1. C12H11Br2NO2 in No. 2: r2SCAN+rVV10 shifted to the HSE06 gap calculated E_onset − E_g 0.13 eV
2. TlFeVS3 in No. 11: r2SCAN shifted to the HSE06 gap calculated E_onset − E_g 0.11 eV, optical absorption edge at 10 μm⁻¹ (direct transitions only) 1.54 eV, linear absorption coefficient (direct transitions, 589 nm) 18 per μm, photovoltaic efficiency limit of a 0.5 μm film from direct optical transitions 30.2 %
3. Mg2MnTcN4 in No. 3: r2SCAN shifted to the HSE06 gap calculated E_onset − E_g 0.45 eV, optical absorption edge at 10 μm⁻¹ (direct transitions only) 1.57 eV, linear absorption coefficient (direct transitions, 589 nm) 47 per μm, photovoltaic efficiency limit of a 0.5 μm film from direct optical transitions 19.7 %
4. Cs3CePu2Se6 in C2/m: r2SCAN+rVV10 shifted to the HSE06 gap calculated E_onset − E_g 0.28 eV, optical absorption edge at 10 μm⁻¹ (direct transitions only) 3.80 eV, linear absorption coefficient (direct transitions, 589 nm) 0.00 per μm, photovoltaic efficiency limit of a 0.5 μm film from direct optical transitions 5.8 %
5. Fe2OsCl8 in No. 2: r2SCAN+U+rVV10 shifted to the HSE06 gap calculated E_onset − E_g 0.01 eV, optical absorption edge at 10 μm⁻¹ (direct transitions only) 1.37 eV, linear absorption coefficient (direct transitions, 589 nm) 1.0 per μm, photovoltaic efficiency limit of a 0.5 μm film from direct optical transitions 28.7 %
6. FeMo2O8(O2) in P-1: r2SCAN+rVV10 shifted to the HSE06 gap calculated E_onset − E_g 0.02 eV, optical absorption edge at 10 μm⁻¹ (direct transitions only) 2.74 eV, linear absorption coefficient (direct transitions, 589 nm) 0.00 per μm, photovoltaic efficiency limit of a 0.5 μm film from direct optical transitions 8.8 %
7. FrRbSb3 in No. 69: r2SCAN+rVV10 shifted to the HSE06 gap calculated E_onset − E_g 0.05 eV, linear absorption coefficient (direct transitions, 589 nm) 10 per μm
8. LiNpCl6 in No. 12: r2SCAN+rVV10 shifted to the HSE06 gap calculated E_onset − E_g 0.53 eV, optical absorption edge at 10 μm⁻¹ (direct transitions only) 3.41 eV, linear absorption coefficient (direct transitions, 589 nm) 0.00 per μm, photovoltaic efficiency limit of a 0.5 μm film from direct optical transitions 5.3 %
9. Ag2TcBr4F2 in P-1: r2SCAN+rVV10 shifted to the HSE06 gap calculated E_onset − E_g 0.12 eV
10. Ba2Ag2CoO2Se2 in No. 139: r2SCAN shifted to the HSE06 gap calculated E_onset − E_g 0.05 eV, optical absorption edge at 10 μm⁻¹ (direct transitions only) 2.99 eV, linear absorption coefficient (direct transitions, 589 nm) 1.8 per μm, photovoltaic efficiency limit of a 0.5 μm film from direct optical transitions 21.1 %